Formula; Space group; Functional; Result
tetragonal LaScMg6 intermetallic; P4/mmm; r²SCAN; "plasma frequency 3.30 eV; rms Fermi velocity 3.28 ×10⁵ m/s; resistivity times mean free path 16.8 ×10⁻¹⁶ Ω m²; lowest plasma frequency 3.22 eV; highest plasma frequency 3.47 eV; resistivity times mean free path along best axis 15.9 ×10⁻¹⁶ Ω m²"
orthorhombic rubidium tin oxide Rb2SnO2; P2_12_12_1; r²SCAN; "electron density of states mass 1.9 m_e; effective density of conduction states at 300 K 6.4e+19 per cm³; distance to the next conduction band 0.00 eV; hole mass 2.0 m_e; hole density of states mass 1.8 m_e; effective density of valence states at 300 K 6.3e+19 per cm³"
Rb2TlI3; C2/m; r2SCAN+rVV10; "mean Bader charge (Rb) 0.82 e; mean Bader charge (Tl) 0.61 e; mean Bader charge (I) -0.75 e"
monoclinic Tl3InAs2O8; C2/m; r²SCAN; energy of formation -1.35 eV per atom
tetragonal Sc5CoIn4 intermetallic; P4/mmm; r²SCAN; "electrons per atom (filled shells, Sc 3d) 1.9; band centre from the Fermi level (filled shells, Sc 3d) -1.63 eV; electrons per atom (filled shells, Co 3d) 7.8; band centre from the Fermi level (filled shells, Co 3d) -2.31 eV; electrons per atom (filled shells, In 5s) 1.2; band centre from the Fermi level (filled shells, In 5s) -5.97 eV"
Sm3InS6; Pnnm; r2SCAN shifted to the HSE06 gap; "refractive index at 589 nm (along a) 2.85; refractive index at 589 nm (along b) 2.99; refractive index at 589 nm (along c) 2.90"
cubic ordered In0.75Ga1.25O3; Ia-3d; r²SCAN; "mean Bader basin volume (In) 11.6 Å³; mean Bader basin volume (Ga) 8.0 Å³; mean Bader basin volume (O) 12.3 Å³"
orthorhombic calcium indium germanide Ca4InGe3; Pmm2; r²SCAN; "shear modulus 34.6 GPa; Young's modulus 83.4 GPa; Poisson ratio 0.20; density 3.90 g/cm³; hydrostatic bulk modulus 46.9 GPa; universal anisotropy index 0.12"